crystal	symmetry	system	functional	remark	result
BaMg4Ge3	P4/mmm	-	BEEF-vdW	-	near-Fermi-level density of states (DOS, window half-width ≈ 0.4 eV) 0.172 states/eV per atom
MnAl12	Im-3	W substituting for Mn, 1 in 4	rSCAN	-	near-Fermi-level density of states (DOS, window half-width ≈ 0.4 eV) 0.282 states/eV per atom
ordered PtS0.75Te1.25	P3m1	-	optB88-vdW	-	near-Fermi-level density of states (DOS, window half-width ≈ 0.4 eV) 0.359 states/eV per atom
CrMn2Ni5	I4/mmm	-	PBEsol+SOC	doubtful	near-Fermi-level density of states (DOS, window half-width ≈ 0.4 eV) 1.025 states/eV per atom; largest local spin magnetic moment μ_spin 2.846 μ_B; maximum absolute local orbital moment 0.016 μ_B
Hf2ZrTaSi2	Fmm2	-	PBEsol	-	near-Fermi-level density of states (DOS, window half-width ≈ 0.4 eV) 0.435 states/eV per atom
NiAg8	I4/mmm	Pd substituting for Ag (next to 10 Ag and 2 Ni), 1 out of 24	HSE06	-	near-Fermi-level density of states (DOS, window half-width ≈ 0.4 eV) 0.273 states/eV per atom
ordered Zr2Ni4Al0.5Ga0.5Sb	C2/m	-	r²SCAN	-	near-Fermi-level density of states (DOS, window half-width ≈ 0.4 eV) 0.505 states/eV per atom; mixing enthalpy with respect to P-3m1 Zr2Ni4GaSb and P-3m1 Zr2Ni4AlSb -0.278 meV/atom
Ca2Ru3O8	C2/m	neutral vacancy on the Ca sublattice, supercell size: 26 atoms	r²SCAN	-	near-Fermi-level density of states (DOS, window half-width ≈ 0.4 eV) 0.412 states/eV per atom; spin polarization near the Fermi level -16.53 %; total spin moment per cell 4.767 μ_B; largest local spin magnetic moment μ_spin 0.812 μ_B
Ba2PdAu3Zn4	P-4m2	Ga substituting for Au (4-fold site), 1 out of 12	LDA	-	near-Fermi-level density of states (DOS, window half-width ≈ 0.4 eV) 0.464 states/eV per atom
YRu6P4	P-6m2	neutral vacancy on the Ru sublattice (12-fold site), supercell size: 33 atoms	HSEsol	doubtful: the average over energy may be far from the value at the Fermi level itself, and can even change the other way	near-Fermi-level density of states (DOS, window half-width ≈ 0.4 eV) 0.340 states/eV per atom
Pt4Au8GaSn11	C2	-	HSE06	-	near-Fermi-level density of states (DOS, window half-width ≈ 0.4 eV) 0.307 states/eV per atom
Ag6Cu	I4/mmm	Cd substituting for Ag (site 1 of 3), 1 out of 30	PBEsol	-	near-Fermi-level density of states (DOS, window half-width ≈ 0.4 eV) 0.268 states/eV per atom
VGa3	I4/mmm	-	r2SCAN+rVV10	-	near-Fermi-level density of states (DOS, window half-width ≈ 0.4 eV) 0.233 states/eV per atom
Ti8V4Pd3Au	Cm	-	HSE06	-	near-Fermi-level density of states (DOS, window half-width ≈ 0.4 eV) 0.599 states/eV per atom
SrMg9Y2	C2/m	Cd substituting for Mg (site 2 of 3), 1 in 27	HSE06	-	near-Fermi-level density of states (DOS, window half-width ≈ 0.4 eV) 0.629 states/eV per atom
Ti2MoC2Si	P63mc	neutral vacancy on the C sublattice (next to 6 Ti), supercell size: 48 atoms	r²SCAN	-	near-Fermi-level density of states (DOS, window half-width ≈ 0.4 eV) 0.344 states/eV per atom
Fe5NiB6	Amm2	-	PBEsol	-	near-Fermi-level density of states (DOS, window half-width ≈ 0.4 eV) 0.697 states/eV per atom; spin polarization near the Fermi level -40.38 %; largest local spin magnetic moment μ_spin 1.037 μ_B
AgCuIn4	Cccm	-	r2SCAN+SOC	-	near-Fermi-level density of states (DOS, window half-width ≈ 0.4 eV) 0.337 states/eV per atom
NpNi2	Fd-3m	Fe substituting for Ni, 25% Fe	PBEsol	doubtful	near-Fermi-level density of states (DOS, window half-width ≈ 0.4 eV) 1.912 states/eV per atom; spin polarization near the Fermi level 50.22 %; total spin moment per cell 5.391 μ_B; largest local spin magnetic moment μ_spin 2.825 μ_B
ordered Al0.5Ga0.5P0.5As0.5	I-4m2	-	LDA	-	near-Fermi-level density of states (DOS, window half-width ≈ 0.4 eV) 0.442 states/eV per atom
Sr2Pd3Ge	R-3m	neutral vacancy on the Ge sublattice, supercell size: 24 atoms	MVS	-	near-Fermi-level density of states (DOS, window half-width ≈ 0.4 eV) 0.368 states/eV per atom
V2CrRh5	Amm2	-	r2SCAN+rVV10	not the ground state	near-Fermi-level density of states (DOS, window half-width ≈ 0.4 eV) 0.753 states/eV per atom; spin polarization near the Fermi level -5.87 %; largest local spin magnetic moment μ_spin 2.748 μ_B; mixing enthalpy with respect to Amm2 Cr3Rh5 and Amm2 V3Rh5 -61.87 meV/atom
ordered CaAu2In0.5Al1.5	P-4m2	neutral vacancy on the Al sublattice (5-fold site), supercell size: 30 atoms	PBEsol	-	near-Fermi-level density of states (DOS, window half-width ≈ 0.4 eV) 0.439 states/eV per atom
In2Ga2N3As	Cm	neutral F interstitial, supercell size: 32 atoms	HSE06	-	near-Fermi-level density of states (DOS, window half-width ≈ 0.4 eV) 0.056 states/eV per atom